According to r2SCAN+rVV10, one HCl molecule in amorphous SiO2 of low density (at one cell's bottleneck, in a ring of 8 Si and 8 O atoms, centred 2.79 Å from the nearest atom of the undisturbed glass, closest contact H to O 1.77 Å) (remark: the glass is a bond-switching model; the top is approximate, as no saddle converged) has a jump length across the barrier of 4.6 Å, a maximum net displacement of a glass atom in the jump over the barrier of 0.1 Å, a ΔE‡ for that one hop from the shallower to the deeper site (coarser settings) of 0.28 eV and a single-hop migration barrier from the deeper site (coarser settings) of 0.35 eV.